Calculated properties

Crystal & Symmetry & Functional & D(E_F) [per eV per atom] \\
\hline
Ba2LaAl2Sb4 & C2/m & r2SCAN+rVV10 & 0.43 \\
Ba-Pd-Sn-Bi compound BaPd2SnBi & P21/m, no. 11 & r2SCAN+rVV10 & 0.41 \\
Ba3Fe2InO9 & P-3m1 & r2SCAN+U & 0.18 \\
Sc-Ir-Al compound Sc4IrAl12 & Im-3m, no. 229 & r2SCAN meta-GGA & 0.31 \\
Ca-Co-Zn compound CaCo5Zn7 & Imm2, no. 44 & r2SCAN meta-GGA & 0.27 \\
La3Sb2P & Fddd, no. 70 & r2SCAN+rVV10 & 0.069 \\
Fe2NiPdN & P4/mmm & r2SCAN meta-GGA & 0.63 \\
Ti20Si12C & P2/m & r2SCAN meta-GGA & 0.54 \\
ZnSbN & Cm & r2SCAN+rVV10 & 0.17 \\
Ca-Ag-In compound CaAgIn2 & Cmcm, no. 63 & r2SCAN meta-GGA & 0.26 \\
copper gold zinc germanide CuAu4Zn2Ge & R-3m, no. 166 & r2SCAN meta-GGA & 0.26 \\
barium bismuth arsenide BaBiAs2 & C2/m, no. 12 & r2SCAN+rVV10 & 0.11 \\